Computed values

According to r²SCAN, As1 F1 Mo1 [R3m] has a mean electron mass of 0.83 m_e.
According to PBE+D3(BJ), Mo1 Se7 Te1 W3 [Pm] has a volume of 21.0 Å³/atom.
At the GW (G₀W₀@PBE) level, tantalum dioxybromide [P4/mmm] shows a calculated band gap of 2.20 eV.
At the PET-OMAD-S (machine-learned potential) level, Ag4 Ca1 Ge4 La1 [C2/m] shows an energy of formation of -0.44 eV/atom.